DFT results

- SrRh2Sn2 (space group I4/mmm): PET-OMat-S (machine-learned potential) elastic constant C44 30.67 GPa, Poisson's ratio (Hill average) 0.323, longitudinal speed of sound in a polycrystal 3.788 km/s, transverse speed of sound in a polycrystal 1.938 km/s, elastic Debye temperature 226.4 K
- Fe₃Co₂Pd (space group #123): MACE-MPA-0 (machine-learned potential) elastic constant C44 112.3 GPa, Poisson's ratio (Hill average) 0.331
- Sc3Ru2Al (space group P4/mmm): PET-MAD-S 1.6 (machine-learned potential) elastic constant C44 53.31 GPa, Poisson's ratio (Hill average) 0.264, longitudinal speed of sound in a polycrystal 5.680 km/s, transverse speed of sound in a polycrystal 3.214 km/s, elastic Debye temperature 410.9 K
- GaAl₄As₂Sb₃ (space group #119): PET-OMat-S+D3(BJ) (machine-learned potential) elastic constant C44 41.12 GPa, Poisson's ratio (Hill average) 0.273, Vickers hardness (empirical estimate) 4.787 GPa, longitudinal speed of sound in a polycrystal 4.838 km/s, transverse speed of sound in a polycrystal 2.704 km/s, elastic Debye temperature 300.5 K